Calculated properties

cubic ordered NbGe0.25Sn0.75 (space group P-43m) | PET-OMat-S (machine-learned potential) | volume 30 Å³ per atom
monoclinic ordered Cs0.5Na0.5H2N (space group Pm) | DFT (PBEsol) | formation energy -0.4 eV per atom
MnAl (space group Pm-3m), +1% biaxial strain in the (111) plane | SCAN+rVV10 | volume 14 Å³ per atom
tetragonal Hf2ZrVN4 (hafnium zirconium vanadium nitride) (space group P4mm) | r²SCAN+SOC (remark: not the ground state) | magnetic moment 0.0 μB per atom
tetragonal Mo-Pd compound MoPd4 (space group I4/m), biaxial ε_∥ = +2%, (001) plane | DFT (PBEsol) | density of states within about 0.2 eV of the Fermi level 0.797 states/eV per atom | energy relative to the unstrained cell 8.770 meV/atom | mean in-plane stress, positive in tension 4.610 GPa
tetragonal NaClF (space group I4/mmm) | PBEsol+D3(BJ) | calculated band gap 1.7 eV
hexagonal Mg-La-Zn-Al compound Mg3La3Zn2Al (space group P-62m) | HSE06 hybrid DFT | density of states within about 0.2 eV of the Fermi level 0.626 states/eV per atom | shear modulus (Hill average) 22.73 GPa | Young's modulus (Hill average) 58.49 GPa | elastic constant C11 64.01 GPa | elastic constant C12 34.56 GPa | elastic constant C13 34.24 GPa
Ag2ZnSiS2TeSe (space group P1) | mBJ | electron effective mass 0.24 electron masses